{"compound": "Bi₃O₄At", "space_group": "#123", "method": "DFT (r2SCAN)", "electron effective mass [m_e]": 0.19}
{"compound": "CoAs₂F₁₂", "space_group": "#2", "method": "r2SCAN+U+rVV10", "elastic constant (C11) [GPa]": 50.2, "elastic constant (C12) [GPa]": 16.5, "elastic constant (C13) [GPa]": 14.2, "elastic constant (C22) [GPa]": 78.3, "elastic constant (C23) [GPa]": 19.1, "elastic constant (C33) [GPa]": 40.8}
{"compound": "Sc6GaP2Se3", "space_group": "C2/m", "method": "DFT (r2SCAN)", "plasma frequency [eV]": 2.96, "rms Fermi velocity [×10⁵ m/s]": 4.68, "resistivity times mean free path [×10⁻¹⁶ Ω m²]": 28.2, "lowest plasma frequency [eV]": 2.55, "highest plasma frequency [eV]": 3.16, "resistivity times mean free path along best axis [×10⁻¹⁶ Ω m²]": 25.2}
{"compound": "AgGaSiS4", "space_group": "I-4", "method": "DFT (r2SCAN)", "elastic constant (C11) [GPa]": 65.6, "elastic constant (C12) [GPa]": 23.5, "elastic constant (C13) [GPa]": 39.4, "elastic constant (C33) [GPa]": 61.4, "elastic constant (C44) [GPa]": 27.7, "elastic constant (C66) [GPa]": 22.9}
{"compound": "SnNi₂Gd₂", "space_group": "#65", "method": "DFT (r2SCAN)", "mean Bader charge (Gd) [e]": 1.41, "mean Bader charge (Ni) [e]": -0.93, "mean Bader charge (Sn) [e]": -0.96}
{"compound": "Cu₅Nd₅O₁₃", "space_group": "#10", "method": "DFT (r2SCAN)", "formation energy [eV/atom]": -2.30}
{"compound": "Ag₂BaSiSe₄", "space_group": "#23", "method": "hybrid DFT (HSE06)", "calculated least direct gap [eV]": 1.44, "calculated band gap with spin-orbit coupling [eV]": 1.22, "observed": "Ag2BaSiSe4 (tetragonal, I-42m): band gap = 1.83 eV"}
{"compound": "Ba4Mg3Zn2", "space_group": "C2/m", "method": "DFT (r2SCAN)", "magnetic moment [μB/atom]": 0.04}
{"compound": "CuCa₂Ge₆", "space_group": "#38", "method": "DFT (r2SCAN)", "width of hyperbolic range [eV]": 0.29, "mean interband ε2 from 800 to 2500 nm": 34}
{"compound": "TlC₆OF₅", "space_group": "#2", "method": "r2SCAN+rVV10", "field gradient Vzz (Tl) [×10²¹ V/m²]": 11.7, "field gradient's asymmetry (Tl)": 0.86, "field gradient Vzz (O) [×10²¹ V/m²]": 14.2, "field gradient's asymmetry (O)": 0.53, "quadrupole coupling size (O) [MHz]": 8.82, "highest NQR line (O) [MHz]": 2.52}
{"compound": "ZnMgSrBa", "space_group": "#99", "method": "DFT (r2SCAN)", "nearest neighbours (Sr–Zn) [Å]": 3.36, "nearest neighbours (Ba–Zn) [Å]": 3.54, "nearest neighbours (Sr–Mg) [Å]": 3.62}
{"compound": "elpasolite GdKCs₂Cl₆", "method": "r2SCAN + spin-orbit coupling", "spin magnetisation [T]": 0.24}
{"compound": "VCuS₃", "space_group": "#62", "method": "DFT (r2SCAN)", "electrons per atom (filled shells, Cu 3d)": 9.5, "band centre from the valence band top (filled shells, Cu 3d) [eV]": -2.88, "electrons per atom (filled shells, V 3d)": 3.7, "band centre from the valence band top (filled shells, V 3d) [eV]": -2.89, "electrons per atom (filled shells, S 3p)": 4.5, "band centre from the valence band top (filled shells, S 3p) [eV]": -3.36}
{"compound": "Sn₄Rh₂Ba₃", "space_group": "#12", "method": "DFT (r2SCAN)", "calculated band gap with spin-orbit coupling [eV]": 0.00}
{"compound": "Fe2(C2O4)(HPO4)2·4H2O", "space_group": "P21/c", "method": "r2SCAN+U+rVV10 shifted to the HSE06 gap", "refractive index at 589 nm (nearly perpendicular to the ab plane)": 1.69, "refractive index at 589 nm (along b)": 1.71, "refractive index at 589 nm (at 6° from a)": 1.71}
{"compound": "LiPb2MnO6", "space_group": "R3", "method": "DFT (r2SCAN)", "sizes of spin moments (with spin-orbit coupling, Mn) [μB]": 2.34, "net spin moment (with spin-orbit coupling) [μB per formula unit]": 2.20}
{"compound": "Ba6As2NS", "space_group": "P21/c", "method": "r2SCAN+rVV10", "magnetic moment [μB/atom]": 0.10}
{"compound": "VMn₃Cl₈", "space_group": "#166", "method": "r2SCAN+U+rVV10", "volume [Å³/atom]": 22.5}
{"compound": "CrAl2", "space_group": "Cmcm", "method": "DFT (r2SCAN)", "mean Bader basin volume (Cr) [Å³]": 16.5, "mean Bader basin volume (Al) [Å³]": 12.9}
{"compound": "Sn₂AgCs₃Cl₉", "space_group": "#164", "method": "r2SCAN+rVV10", "electrons per atom (filled shells, Cs 5p)": 6.0, "band centre from the Fermi level (filled shells, Cs 5p) [eV]": -8.38, "electrons per atom (filled shells, Ag 4d)": 9.8, "band centre from the Fermi level (filled shells, Ag 4d) [eV]": -3.28, "electrons per atom (filled shells, Sn 5s)": 1.7, "band centre from the Fermi level (filled shells, Sn 5s) [eV]": -5.77}
{"compound": "(XeF2)(IF5)", "space_group": "I4/m", "method": "r2SCAN+rVV10", "field gradient Vzz (Xe) [×10²¹ V/m²]": 253, "field gradient's asymmetry (Xe)": 0.03, "quadrupole coupling size (Xe) [MHz]": 697, "highest NQR line (Xe) [MHz]": 348, "field gradient Vzz (I) [×10²¹ V/m²]": -48.0, "field gradient's asymmetry (I)": 0.00}
{"compound": "Mg₂PSe", "space_group": "#8", "method": "DFT (r2SCAN)", "electron mass (along [101]) [m_e]": 0.20, "electron mass (along b) [m_e]": 0.30, "electron mass (at 22° from a) [m_e]": 0.60}
{"compound": "Bi₂In₅Mg₁₂", "space_group": "#12", "method": "DFT (r2SCAN)", "volume [Å³/atom]": 24.4}
{"compound": "HgFr₂F₄", "space_group": "#139", "method": "r2SCAN shifted to the HSE06 gap", "refractive index at long wavelengths": 1.64, "electronic permittivity": 2.68, "refractive index at 589 nm": 1.66, "birefringence at long wavelengths": 0.006, "birefringence at 589 nm": 0.004, "Abbe number": 44}
{"compound": "AlAuMgCa", "space_group": "#36", "method": "DFT (r2SCAN)", "reflectance (450 nm) [%]": 58, "reflectance (550 nm) [%]": 53, "reflectance (633 nm) [%]": 51, "reflectance (650 nm) [%]": 51}
{"compound": "PdAgCl₃", "space_group": "#12", "method": "r2SCAN+rVV10", "electron mass (at 15° from [101]) [m_e]": 0.61, "electron mass (along b) [m_e]": 1.2, "electron mass (at 28° from c) [m_e]": 27}
{"compound": "V5Ge3", "space_group": "P63/mcm", "method": "DFT (r2SCAN)", "magnetic moment [μB/atom]": 0.20}
{"compound": "La4Ni3Al16", "space_group": "P4/mmm", "method": "DFT (r2SCAN)", "resistivity times mean free path along worst axis [×10⁻¹⁶ Ω m²]": 66.3}
{"compound": "ZnAuAgZr", "space_group": "#216", "method": "DFT (r2SCAN)", "formation energy [eV/atom]": -0.32}
{"compound": "Pb₂TiO₇Se₂ClF", "space_group": "#4", "method": "r2SCAN shifted to the HSE06 gap", "refractive index at long wavelengths": 2.04, "electronic permittivity": 4.16, "refractive index at 589 nm": 2.10, "birefringence at long wavelengths": 0.149, "birefringence at 589 nm": 0.166, "Abbe number": 25}
{"compound": "Sr3Ga2Si3", "space_group": "Cmcm", "method": "DFT (r2SCAN)", "field gradient Vzz (Ga) [×10²¹ V/m²]": -3.15, "field gradient's asymmetry (Ga)": 0.30, "quadrupole coupling size (Ga) [MHz]": 13.0, "highest NQR line (Ga) [MHz]": 6.61}
{"compound": "V12RhSi3", "space_group": "Pmmm", "method": "DFT (r2SCAN)", "nearest neighbours (V–V) [Å]": 2.26, "nearest neighbours (V–Si) [Å]": 2.59, "nearest neighbours (V–Rh) [Å]": 2.60}